CdTeMoO₆ (No. 113) | PBE0@PBE | calculated smallest direct gap 5.418 eV; vs experimental value: band gap = 3.59 eV (tetragonal)
CsLuS2 (R-3m) | r²SCAN+rVV10 | calculated smallest direct gap 3.090 eV